DFT results

Task: estimate the DFT-r2SCAN result for Fe4Pt5Cu (P4/mmm, tetragonal).
Answer: Fe-projected spin moment magnitude from a calculation with spin-orbit coupling 3.30 μ_B and total spin magnetization with SOC 14.44 μB per formula unit

Task: estimate the DFT-r2SCAN result for MnSn2 (Fddd).
Answer: Mn-projected spin moment magnitude from a calculation with spin-orbit coupling 3.47 μ_B

Q: What does DFT-r2SCAN give for CrAu6In (P4/mmm, tetragonal)?
A: The Cr-projected spin moment magnitude from a calculation with spin-orbit coupling is 3.86 μ_B.

Q: What does DFT-r2SCAN give for alpha-manganese bismuth?
A: The Mn-projected spin moment magnitude from a calculation with spin-orbit coupling is 4.15 μ_B, the Bi-projected spin moment magnitude from a calculation with spin-orbit coupling is 0.16 μ_B and the total spin magnetization with SOC is 4.00 μB per formula unit.

Task: estimate the r²SCAN+rVV10 result for Na2Y2NpSe6 (C2/m, monoclinic).
Answer: Np-projected spin moment magnitude from a calculation with spin-orbit coupling 2.88 μ_B

Q: What does DFT-r2SCAN give for K2PuF6 (Immm, orthorhombic)?
A: The Pu-projected spin moment magnitude from a calculation with spin-orbit coupling is 3.40 μ_B and the total spin magnetization with SOC is 3.85 μB per formula unit.

Task: estimate the DFT-r2SCAN result for AlOsO4 (I41md, tetragonal).
Answer: Os-projected spin moment magnitude from a calculation with spin-orbit coupling 1.14 μ_B

Task: estimate the r²SCAN+U+rVV10 result for Li3Tl3CrBr8 (C2/m, monoclinic).
Answer: Cr-projected spin moment magnitude from a calculation with spin-orbit coupling 3.60 μ_B and total spin magnetization with SOC 4.00 μB per formula unit

Q: What does r²SCAN+U give for Li8NpO6 (R-3, rhombohedral)?
A: The Np-projected spin moment magnitude from a calculation with spin-orbit coupling is 2.48 μ_B and the total spin magnetization with SOC is 2.87 μB per formula unit.

Task: estimate the r²SCAN+U+rVV10 result for KNiIrBr6 (P312, trigonal).
Answer: Ni-projected spin moment magnitude from a calculation with spin-orbit coupling 1.63 μ_B and total spin magnetization with SOC 2.00 μB per formula unit

Task: estimate the DFT-r2SCAN result for CrPd5Te (P4/mmm, tetragonal).
Answer: Cr-projected spin moment magnitude from a calculation with spin-orbit coupling 3.57 μ_B

Task: estimate the r²SCAN+rVV10 result for Rb3Pu3SnTe8 (R-3m).
Answer: Pu-projected spin moment magnitude from a calculation with spin-orbit coupling 4.67 μ_B and total spin magnetization with SOC 14.01 μB per formula unit